DFT results

## trigonal ordered In0.25Al0.75N (space group P3m1), +1% uniaxial strain parallel to [0001]
PET-MAD-S 1.6 (machine-learned potential) results
mean lattice thermal conductivity at 300 K: 95.58 W/(m K)
lattice thermal conductivity across the c axis at 300 K: 121.6 W/(m K)
lattice thermal conductivity along the c axis at 300 K: 43.53 W/(m K)
mean lattice thermal conductivity at 300 K with a single isotope of each element: 96.14 W/(m K)

## tetragonal ordered Ga0.25Al0.75Bi (space group P-4m2), in the GaAl3Sb4 lattice
GW (G₀W₀@HSE06) results
calculated band gap: 0.63 eV

## monoclinic S1 Sn1 Te1 (space group C2/m), (100) in-plane biaxial strain of -1.6%
rVV10 results
calculated band gap: 0.00 eV

## orthorhombic Ag2 Au1 (space group Cmcm)
PBEsol results
electron-phonon coupling constant λ: 0.166
electrons' mean free path at 300 K: 33.98 nm

## rhombohedral Cr1 F6 Sr1 (space group R-3m)
r²SCAN results
remark: doubtful: the run may have ended in a false, metastable or unconverged electronic or spin state
density of states within about 0.2 eV of the Fermi level: 0.596 states/eV per atom

## hexagonal close-packed Zr, applied [11-20]–[0001] shear of +3%
PBEsol results
calculated band gap: 0.00 eV
observed: unstrained Zr (hexagonal, P63/mmc): band gap = 0 eV (a metal, no gap)

## tetragonal Fe2 Mn1 Ni1 (space group I4/mmm), (001) in-plane biaxial strain of +2%
PET-OMat-S (machine-learned potential) results
energy relative to the unstrained cell: 5.398 meV/atom
mean in-plane stress, positive in tension: 3.518 GPa

## monoclinic Br2 Cl2 Cs2 In1 K1 (space group P2/m)
HLE16 results
calculated band gap: 4.70 eV

## monoclinic As2 Cd2 Ge1 P2 Si1 (space group C2)
r2SCAN+SOC results
hole mass (harmonic mean over directions): 0.189 m_e
energy of mixing from Cd2GeSiP4 and Cd2GeSiAs4 in the I-4 structure: 6.062 meV/atom

## cubic Ca3 In1 O1 (space group Pm-3m), at 6 gigapascals
WC results
density of states within about 0.2 eV of the Fermi level: 0.746 states/eV per atom

## tetragonal Be1 Hg1 P4 Si2 (space group I-4)
DD-PBE0+SOC results
calculated band gap: 1.68 eV

## rhombohedral Al2 N1 P1 (space group R3m)
revPBE0 results
calculated band gap: 1.02 eV

## Ca2Ir3Si (space group R-3m)
LDA results
volume: 16.5 Å³ per atom

## tetragonal Ag1 La1 Si1 (space group I-4m2)
PBEsol results
energy of formation: -0.54 eV per atom

## triclinic In1 P1 S1 Se3 (space group P1)
HSE06 results
calculated band gap: 2.67 eV

## hexagonal Pt5 W1 (space group P-62m), at 3 gigapascals
CHGNet 0.3.0 (machine-learned potential) results
volume: 15.4 Å³ per atom